| Compound | Space group | System | Method | Remark | Surface energy σ [J/m^2] |
|---|---|---|---|---|---|
| tetragonal HfRu2Si2 (1 0 0) surface | #139 | 4.0 Å film | PET-OMAD-S (machine-learned potential) | - | 2.34 |
| hexagonal Hf4InC2Sb (11-20) surface | #187 | 6.7 Å film | PBEsol | - | 2.15 |
| orthorhombic HfCoGe (0 0 1) surface | #62 | 14.2 Å film | HSE06 | doubtful: it includes the strain energy of another functional's geometry | 2.74 |
| orthorhombic YTaIr2Sb2 (0 1 0) surface | #31 | 9.0 Å film | LDA | doubtful: it includes the strain energy of another functional's geometry | 1.67 |
| triclinic V3W3Mo (0 0 1) surface | #2 | 12.1 Å film | HSE06 | doubtful: it includes the strain energy of another functional's geometry | 3.84 |
| BaAuO2 | R-3m | (11-20) surface, 10.4 Å film | SevenNet-0 (machine-learned potential) | - | 0.40 |
| tetragonal SrZnBiSb (1 0 0) surface | #139 | 6.7 Å film | HISS+SOC | doubtful: it includes the strain energy of another functional's geometry | 0.58 |
| Rh2Si | Pnma | (100) surface, 10.7 Å film | HSE06 | doubtful: it includes the strain energy of another functional's geometry | 2.40 |
| RbAgHgTe2 | C2/m | (100) surface, 6.9 Å film | mBEEF | doubtful: it includes the strain energy of another functional's geometry | 0.13 |
| MgFeF4 | C2/c | (001) surface, 3.6 Å film | PBEsol | - | 0.46 |
| β-USi2 (11-20) surface | - | 10.0 Å film | HSE06 | doubtful: it includes the strain energy of another functional's geometry | 0.77 |
| rhombohedral Pd2AgCuIn (11-20) surface | #160 | 8.7 Å film | N12 | doubtful: it includes the strain energy of another functional's geometry | 0.72 |